Computed values

Task: estimate the r2SCAN+rVV10 result for the reaction Si-C + HBr → Si-Br + H-C of one molecule with one Si-C bond in amorphous SiOCN with 11% H (modelled as Si40O40N18C10H14) (at one 1.86 Å bond picked as typical, with the attacked Si bonded to 2 O, 1 N and 1 C, and the leaving C to 2 H and 2 Si at angles of 109°, 110° and 112° to the bond, at the transition state) (remark: the glass is a bond-switching model; the highest of 2 saddles; a higher saddle may lie on the way).
Answer: imaginary wavenumber with the rest of the glass held still 417 cm-1, distance from the attacked Si to the leaving C 2.06 Å, distance from the attacked Si to the molecule's Br 3.27 Å, distance from the molecule's Br to the transferred H 1.96 Å and distance from the leaving C to the transferred H 1.28 Å

Q: What does r2SCAN+rVV10 give for the band of the O-H stretch of weakly hydrogen-bonded OH bonded to Si (the higher in wavenumber of 2 such; 2 modes per cell) at the reacting site before the step O-H* + HfCp2Me2 → O-Hf(C5H5)2Me* + CH4 on α-cristobalite SiO2(101) with 4.9 single silanols per nm² (1.6 nm² cell)?
A: The mean length of the stretching bonds is 0.964 Å, the Cartesian force constant between the bond's two atoms (along the bond) is 48.9 eV/Å² and the hydrogen-bond length from H to O is 2.55 Å.

Task: estimate the transition-state theory on r2SCAN+rVV10 result for the reaction AlMe2* → AlMe* + Me* (further dissociation; following AlMe3 → AlMe2* + Me*; the grafted Al is bonded to two Ge of the surface) on bare Ge(100), with buckled dimers (p(2×2)) (1.28 nm² cell) (remark: not checked against measurements).
Answer: log10 of the rate constant of crossing the barrier in s⁻¹ (100 °C) 1.8, log10 of the rate constant of crossing the barrier in s⁻¹ (200 °C) 4.0, log10 of the rate constant of crossing the barrier in s⁻¹ (300 °C) 5.4 and log10 of the rate constant of crossing the barrier in s⁻¹ (400 °C) 6.4

Q: What does optB88-vdW//rev-vdW-DF2 give for the CHC* → C2* + H* step on a η2-CuAl(001) slab with Al/Cu termination, Miller indices referred to axes b < c < a (remark: the same calculation in rev-vdW-DF2 missed its lab check)?
A: The activation barrier from the adsorbed reactant is 0.91 eV.

Task: estimate the harmonic transition-state theory on RPBE//rev-vdW-DF2 result for the reaction Me-amd* → CH3NC(CH3)NCH2* + H* on Ru(10-15) precovered with 23.6 B per nm² (1.35 nm² cell, Me-amd: N,N'-dimethylacetamidinate) (remark: the surface itself rearranges; the layer rearranges into a higher form than its reference, and a lower one may exist; the barrier may be far too high, as the path may not begin at the reactant's lowest pose; the search may have missed a lower arrangement of the layer; the barrier may be too low, as DFT didn't follow the whole path).
Answer: log10 of the forward rate constant in s⁻¹ (200 °C) -2.9, log10 of the forward rate constant in s⁻¹ (300 °C) -0.3 and log10 of the forward rate constant in s⁻¹ (400 °C) 1.6

Task: estimate the HSE06 result for an O vacancy paired with Ba substituting for Hf in baddeleyite-type hafnium(IV) oxide (on the O site with 3 Hf neighbours at a mean 2.08 Å, net spin 0 μB at charge -2 and 1 μB at charge -3) (remark: such values missed their lab check).
Answer: relaxation energy (charge -2, from the geometry of charge -3) 0.82 eV, Huang Rhys factor (charge -2, from the geometry of charge -3) 21, effective phonon energy (charge -2, along the -2/-3 configuration coordinate) 31 meV and effective phonon energy (charge -3, along the -2/-3 configuration coordinate) 30 meV

Task: estimate the HSE06 result for Zn on the Ga site paired with W substituting for In in indium gallium zinc oxide (InGaZnO$_{4}$) (P2/m, no. 10) (Ga and Zn ordered in rows, charge 0, spin 1, on the In site with 6 O at a mean 2.19 Å, about Cs symmetry, nucleus: W with 6 O at 2.02 to 2.14 Å, part of the defect and with the most spin) (remark: sensitive to the k-mesh).
Answer: net spin on the atom (in its Voronoi cell) 1.528 electrons, net s spin on the atom (in its PAW sphere) 0.121 electrons, net p spin on the atom (in its PAW sphere) 0.004 electrons, net d spin on the atom (in its PAW sphere) 1.443 electrons and net f spin on the atom (in its PAW sphere) 0.001 electrons

Task: estimate the r2SCAN result for Ir substituting for Ge in zinc-blende Ge$_{0.5}$Si$_{0.5}$ (ordered model, neutral, 1 unpaired electron).
Answer: displacement of Ir from the lattice site 0.08 Å